We ran r2SCAN+rVV10 on Bi4AsTe4Br (C2/m) (remark: doubtful: so small a gap may close between the k-points) and found that its calculated energy gap is 0.1 eV.
We ran HSE06@PBE on greenockite (cadmium monosulfide) and found that its calculated energy gap is 2.1 eV. Experimentally, it has a band gap of 2.4 eV (295 K).
We ran DFT-LDA on a (111) slab of diamond-cubic germanium (13.0 Å layer with hydrogen surface passivation) and found that its calculated energy gap is 0.4 eV.
We ran DFT (PBEsol) on MgInAlO4 (R3m) and found that its calculated energy gap is 2.6 eV.